Within r2SCAN meta-GGA, a defect pair of nitrogen-site carbon and aluminum-site boron in AlN (charge -1, atom: Al with 3 N at 1.90 to 1.93 Å and 1 C at 1.94 Å, 1.9 Å from the defect) is found to have a ground-state Bader charge of Al of 2.36 e and a Δq_Bader(Al) relative to the pristine bulk of -0.04 e. the gas-phase reaction TaF4(NEt2) → TaHF4 + EtN=CHMe was studied in PBE0-D3(BJ) (remark: not checked against measurements; the saddle lies below the separated products), where its single-step barrier height in enthalpy at 298 K equals 172.6 kJ mol⁻¹ and its ΔS^‡ for one step at 298 K, 1 bar equals -7 J/(mol K).